KSn₄(PO₄)₃ (R3c) by r²SCAN (remark: signs depend on the cell's orientation) => ionic contribution to the electro-optic coefficient r13 1.01 pm/V, ionic contribution to the electro-optic coefficient r51 0.48 pm/V, ionic contribution to the electro-optic coefficient r33 0.29 pm/V, ionic contribution to the electro-optic coefficient r22 -0.08 pm/V